Ag2ScAlO4 (P2/m, #10) was studied in PBEsol, where its energy of formation equals -2.13 eV per atom.
AuGaSe2 (P4_2/m, #84) was studied in LDA (remark: doubtful: it relaxed to a cell whose proportions differ from the given one's by over 8%), where its energy of formation equals -0.26 eV per atom.
Zn8Si (I4/mmm) was studied in MS-B86bl (remark: doubtful: it includes the strain energy of another functional's geometry), where its energy of formation equals 0.11 eV per atom.
Within MS-B86bl, NdIrP (I4_1md, #109) (remark: doubtful: it includes the strain energy of another functional's geometry) is found to have an energy of formation of -1.17 eV per atom.
Within PBEsol, Pb2HgSeTe2 (I4/mmm) is found to have an energy of formation of -0.24 eV per atom.
Within HSE06, NiVO4 (C2/m) (remark: doubtful: it includes the strain energy of another functional's geometry) is found to have an energy of formation of -1.77 eV per atom.
Hg3Mn3Se2Te4 (P3m1, #156) was studied in PBEsol, where its energy of formation equals -0.02 eV per atom.
Within HSE06, Ca4Au2O (P2_1/m, #11) (remark: doubtful: it includes the strain energy of another functional's geometry) is found to have an energy of formation of -1.21 eV per atom.
Within GAM, Sc2InGa2N5 (P-1, #2) (P-1-type order, 44% pairs of dissimilar atoms) (remark: doubtful: it includes the strain energy of another functional's geometry) is found to have an energy of formation of -0.18 eV per atom.
GeBiSe3 (R-3, #148) was studied in optPBE-vdW, where its energy of formation equals -0.34 eV per atom.
SrHgIn3 (I4mm, #107) was studied in HSE06, where its energy of formation equals -0.39 eV per atom.
Within PBEsol, ErFeC2 (Amm2, #38) is found to have an energy of formation of -0.31 eV per atom.
Within PET-OMat-S (machine-learned potential), LaIr2SnSi (I4mm, #107) is found to have an energy of formation of -0.80 eV per atom.
Within rev-vdW-DF2, Ti6PtIn (Pm-3, #200) is found to have an energy of formation of -0.40 eV per atom.
Within vdW-DF3-opt1, Ti2Nb3Ru5 (P4/mmm, #123) is found to have an energy of formation of -0.43 eV per atom.
Mn3B (Pnma, #62) was studied in BEEF-vdW (remark: doubtful: it includes the strain energy of another functional's geometry), where its energy of formation equals 0.00 eV per atom.
Y4SnBiS2 (P2/m, #10) was studied in vdW-DF3-opt2, where its energy of formation equals -1.49 eV per atom.
NaMnSb2 (P4/nmm, #129) was studied in PET-OMat-S (machine-learned potential), where its energy of formation equals -0.03 eV per atom.
CaRuO4 (I4_1/a, #88) was studied in LAK (remark: not the ground state; doubtful: it includes the strain energy of another functional's geometry), where its energy of formation equals -1.95 eV per atom.
Within PBEsol, Hf4NbS8Te2 (P3m1, #156) (remark: doubtful: it includes the strain energy of another functional's geometry) is found to have an energy of formation of -1.38 eV per atom.
HgPb4Se4Te (I4mm, #107) was studied in r²SCAN, where its energy of formation equals -0.50 eV per atom.
Mn3GaVSe8 (R3m) was studied in LDA (remark: doubtful: it includes the strain energy of another functional's geometry), where its energy of formation equals -0.50 eV per atom.
Sc2NbMo3 (R-3m, #166) was studied in HSE06, where its energy of formation equals 0.08 eV per atom.
InSb3STe5 (Cm, #8) was studied in BEEF-vdW, where its energy of formation equals -0.18 eV per atom.